Computed values

bare α-quartz SiO2(0001), closed by siloxane bridges, etch step (*O)2SiF2 + HF(g) + NH3(g) → (*O)SiF3 + *OH + NH3(g) (HF breaking the Si-O back bond, with NH3 as the proton's relay; once the site has reacted with 2 HF), 1.44 nm² cell
functional: HSE06-D3(BJ)//r2SCAN+rVV10 with a ωB97M-V cluster correction
remark: r2SCAN+rVV10 missed its lab check on barriers; a barrierless path may exist; a higher saddle may lie on the way; the saddle covers only a later part of the step; the saddle covers only part of the step
reverse barrier (from the adsorbed products): 0.08 eV

near-interface Si dangling bond backed by three O, SiO₂ on Si(110), 4.3 Å into the amorphous SiO2 from interface 2, total charge 0, reaction: Si• + H2O → Si-OH + H
functional: RPBE
remark: one path at one site in one model; an end point may not be fully relaxed; more than one step, with one saddle converged; the path dips below its end; not checked against measurements
reverse barrier: 0.28 eV

β-Si₃N₄(101̄0) with NH₂ and NH coverages of 4.5 and 4.5 nm⁻², etch step (*N)3Si(NH2) + HCl(g) → (*N)3SiCl + NH3(g) (HCl replacing NH2), 1.32 nm² supercell
functional: RPBE//r2SCAN+rVV10
remark: r2SCAN+rVV10 missed its lab check on barriers; a higher saddle may lie on the way; a lower path may exist; the saddle covers only a later part of the step; the saddle covers only part of the step
reverse barrier (from the adsorbed products): 0.79 eV

otherwise clean Si0.5Ge0.5(001)-2×1, strained to the lattice of Si (−2.0%), reaction Si2H5* → SiH2* + SiH3* (decomposition of an adsorbed fragment; the group's SiH3 moves to a surface Si atom that is two bonds from its site, and its Si atom bonds to a surface Ge atom that is two bonds from its site) at the two atoms of one dimer (Si-Si2H5 and Si-H), 2.36 nm² cell
functional: rev-vdW-DF2//r2SCAN+rVV10
remark: r2SCAN+rVV10 missed its lab check on barriers; a lower path may exist; one random arrangement of the alloy; other bonds change too; the product isn't quite the equation's; the reference surface isn't in its lowest form
reverse barrier: 0.22 eV

a Ge dangling bond (backed by two Si and one Ge) near the interface of SiO2 on relaxed Si0.75Ge0.25(001), 0.9 Å into the Si0.75Ge0.25 from interface 1, total charge 0, reaction: Ge• + NH3 → Ge-NH2 + H
functional: HSE06
remark: one path at one site in one model; the bonds that change differ from those named; the released atom ends up bonded, not free; not checked against measurements
reverse barrier: 0.05 eV

Si(111) covered by 1 ML H (one per top Si atom), etch step (*Si)GeBr3 + H(g) → *Si• + GeHBr3(g) (H• breaking the last Ge-Si back bond, from the Ge side), surface unit cell of 1.15 nm²
functional: RPBE//r2SCAN+rVV10
remark: r2SCAN+rVV10 missed its lab check on barriers; its electronic state is in doubt; semilocal DFT tends to lower or remove radicals' barriers
reverse barrier (from the adsorbed products): 1.40 eV
overall barrier (largest rise from any state to a later one, desorption included): 0.36 eV